Simulation summary

crystal, system, theory, remark, number of contacts per unit area between film Zr and electrode Mo atoms [per nm²], shortest Zr(film)–Mo(electrode) distance [Å], average Zr(film)–Mo(electrode) contact distance [Å]
short-circuited Mo(110)/Pca2_1-ZrO2(001)/Mo(110) heterostructure, "8 cation planes thick, bcc Mo strained to fit the film, abrupt single-domain model, polarization counted from cubic fluorite, with 1 O removed for each outermost cation at its top interface, polarized toward the top interface, at the interface that the polarization points toward", r2SCAN+rVV10, not checked against measurements; the film reconstructed here, 33.8, 2.68, 3.27